{"formula": "Sr2BiH", "sg": "No. 129", "xc": "HSE06", "calculated band-gap energy [eV]": 1.28}
{"formula": "SrTiAs2O6", "sg": "No. 148", "xc": "r²SCAN", "ΔHf [eV/atom]": -2.19}
{"formula": "Na2InSb", "sg": "No. 225", "xc": "r2SCAN+rVV10", "ΔHf [eV/atom]": -0.34}
{"formula": "Li2Pd2Sn", "sg": "No. 160", "xc": "r²SCAN", "volume [Å³ per atom]": 15.4}
{"formula": "zinc-blende LiBr", "xc": "an optimally tuned hybrid with spin-orbit coupling", "calculated band-gap energy [eV]": 8.16, "lab value": "LiBr (rock salt, Fm-3m): band gap 7.6 eV (mostly low-temperature values)"}
{"formula": "Rb4CuO2Br2", "sg": "No. 72", "xc": "r2SCAN+rVV10", "magnetic moment per atom [μB per atom]": 0.00}
{"formula": "NaFe4S4", "sg": "No. 10", "xc": "r2SCAN+rVV10", "ΔHf [eV/atom]": -0.62}
{"formula": "Ca3Gd2Pb3", "sg": "P63/mcm", "xc": "r2SCAN+rVV10", "volume [Å³ per atom]": 31.8}